Simulation summary

When a Zr–Hf defect pair (Zr_Al–Hf_Al) in aluminum nitride (charge -1, spin 1/2, about Cs symmetry, nucleus: Al with 4 N at 1.87 to 1.89 Å, 2.82 Å from the atom with the most spin, mean of 2 alike) is calculated with DD-PBE0 on HSE06 geometries, the quadrupole coupling eQVzz/h of ²⁷Al is -3.20 MHz and the net spin on the atom (in its Voronoi cell) is 0.053 electrons.